According to r2SCAN, In2Al2N3As (Cmm2, No. 35) has a volume of 15.4 Å³ per atom.
At the HSE06 level, Ca2ZnF6 (P-3m1) shows a volume of 12.0 Å³ per atom.
At the HSE06 level, Ag2AsS3 (Imm2, No. 44) (under biaxial strain of -4.5% in the (100) plane) (remark: doubtful: it relaxed to a cell whose proportions differ from the given one's by over 8%) shows a volume of 21.6 Å³ per atom.
At the r²SCAN+D3(BJ) level, IF (Cmcm, No. 63) shows a volume of 28.9 Å³ per atom.